Calculated properties

- the gas-phase dissociation AlMe2(NC4H8) → AlMe(NC4H8) + CH3, ligand: pyrrolidino: B2GP-PLYP-D3(BJ)//ωB97X-D3(BJ) (remark: not checked against measurements) bond dissociation energy (BDE) at 0 K 3.50 eV
- gas-phase dissociation TaMeCl4 → TaMeCl3 + Cl: CCSD(T)//ωB97X-D3(BJ) (remark: not checked against measurements) bond dissociation energy (BDE) at 0 K 3.84 eV
- gas-phase dissociation Ta(NtBu)(OH) → Ta(OH) + NtBu: CCSD(T)//ωB97X-D3(BJ) (remark: not checked against measurements; spin-contaminated) bond dissociation energy (BDE) at 0 K 6.24 eV
- gas-phase dissociation Mo(acac)3 → Mo(acac)2 + acac, acac: acetylacetonato: r²SCAN-D4//ωB97X-D3(BJ) (remark: not checked against measurements) bond dissociation energy (BDE) at 0 K 4.12 eV